At the r²SCAN+rVV10 with HSE06 band edges level, a S_P center in cubic indium monophosphide in F-43m, no. 216 (optimal growth conditions for forming the defect) (remark: further charges may be stable) shows a defect formation energy at the valence band maximum (q = +1) of -0.72 eV and a defect formation energy at the valence band maximum (q = 0) of 0.69 eV.
According to DFT-r2SCAN, the (001) surface of WMo2 in Fmmm (ending in Mo over W) has an E_vac − EF of 4.6 eV.
At the DFT-r2SCAN level, the (112) face of Mn2FeAl in Imm2, no. 44 (top layer Mn2FeAl, then Mn2FeAl) shows an E_vac − EF of 4.6 eV.
According to DFT-HSE06, the (010) face of Sr5In2P6 in Pbam, no. 55 (top layer a half layer of Sr, then Sr and P, from the bulk band edges) has a CBM depth below vacuum of 1.7 eV.
At the DFT-HSE06 level, the (110) face of Cs2GeSe4 in C2/m, no. 12 (top layer Cs, then Se, from the bulk band edges) shows an ionization potential (IP) of 4.8 eV.
At the DFT-HSE06 level, a Va_As center in tribarium diarsenate in R-3m, no. 166 (remark: further charges may be stable) shows a (3−/5−) charge transition level above the VBM of 4.50 eV and a (3−/5−) charge transition level below the CBM of 1.78 eV.
At the r²SCAN+rVV10 level, Ca6AuN in C2/m, no. 12 shows a calculated band gap Eg of 0.0 eV.
According to r²SCAN+rVV10 with HSE06 band edges, a Ca_Ba center in BaCa5Te6 in C2/m, no. 12 (optimal growth conditions for forming the defect) (remark: Its formation energy is below zero at every Fermi level, so either the crystal takes up this defect in bulk, or a competing phase that would limit it isn't listed) has a formation energy for EF in the middle of the band gap of -0.34 eV.
At the PBE0 level, Nb on Zr's site next to Si on Zr's site in monoclinic ZrO2 in P21/c shows a (2+/+) charge transition level above the VBM of 0.98 eV, a (+/0) charge transition level above the VBM of 4.44 eV and a (0/−) charge transition level above the VBM of 4.81 eV.
At the DFT-r2SCAN level, a disordered solid solution of Lu2Ru0.25Ti1.75O7 in Fd-3m, no. 227 (remark: The cell didn't keep the structure that is given, since the atoms of one kind of site moved 0.18 Å together, so its values are those of a distorted form) shows a mixing energy per atom (ΔE_mix) of 3.1 meV atom⁻¹, a symmetric Margules parameter W of 0.158 eV per shared site, a net spin magnetization of 0.00 μ_B/atom, a mass per unit volume of 7.53 g/cm³ and a V/V_Vegard − 1 of 0.6 %.
At the DFT-HSE06 level, a H_i center in cristobalite-like germanium(IV) selenide in I-42d, no. 122 shows a (+/−) charge transition level above the VBM of 1.59 eV and a (+/−) charge transition level below the CBM of 0.88 eV.
At the DFT-r2SCAN level, the (010) face of beta-tungsten monoboride (top layer B, then W) shows an E_vac − EF of 4.6 eV.